Task: estimate the HSE06 (relaxed in HSE06) result for hydrogen interstitial defect in amorphous In-Ga-Zn oxide of metal composition In:Ga:Zn = 4:2:3 (168-atom model no. 5, E<sub>F</sub> = E<sub>CBM</sub>, chemical potential from ½H<sub>2</sub>) (remark: a learned potential made the glass; not checked against measurements).
Answer: E<sub>f</sub> at the most stable site (q = +1) -1.31 eV and E<sub>form</sub> at the most stable site (q = -1, hydride only for q = -1) 0.88 eV

Task: estimate the RPBE//r2SCAN+rVV10 result for the removal of one surface atom as NiO(g) on O adsorbed on clean NiAl(110), coverage 1.1 nm⁻² (0.92 nm² slab cell) (remark: not checked against measurements; an upper bound).
Answer: removal energy at the easiest site found, with any ligands taken from the surface 6.17 eV